First-principles data

Within r2SCAN+rVV10, a substrate-free Hf$_{0.5}$Zr$_{0.5}$O$_{2}$ film with a thickness of 6 cation layers, cut parallel to the (010) plane of the polar Pca21 crystal (both faces modified, each with 1 × (2 F replacing one O) per 27 Å² cell, Hf and Zr occupying alternate planes, polar along c) (remark: not checked against measurements; the k-mesh can miss a band edge) is found to have an E$_{vac}$ − E$_{VBM}$ averaged over both surfaces of 8.95 eV, an E$_{ea}$ averaged over the two sides of 4.34 eV and a theoretical band-gap energy (counting any surface states) of 4.61 eV.

an unsupported (001) nanosheet comprising 2 cationic layers of antipolar Pbca-HfO$_{2}$ (orientation given in the axes of a 10.0 × 5.2 × 5.0 Å cell, both faces clean) was studied in one-shot HSE06 on r2SCAN+rVV10 orbitals and geometries (remark: not checked against measurements; the film left that phase as it relaxed, and what it became depends on the search; the k-mesh can miss a band edge), where its E$_{vac}$ − E$_{VBM}$ averaged over both surfaces equals 8.38 eV, its E$_{ea}$ averaged over the two sides equals 2.34 eV and its theoretical band-gap energy (counting any surface states) equals 6.04 eV.

a free-standing (001) film of 3 cation layers cut from monoclinic (P21/c) ZrO2 (bare) was studied in one-shot HSE06 on r2SCAN+rVV10 orbitals and geometries (remark: not checked against measurements; it may have no barrier to the lower form; only metastable; the k-mesh can miss a band edge), where its depth of the valence band maximum below the higher of the two surface vacuum levels equals 8.07 eV, its depth of the valence band maximum below the lower of the two surface vacuum levels equals 7.84 eV, its depth of the conduction band minimum below the higher of the two surface vacuum levels equals 2.95 eV, its electron affinity χ at the face with the lower vacuum level equals 2.72 eV and its theoretical band-gap energy (counting any surface states) equals 5.12 eV.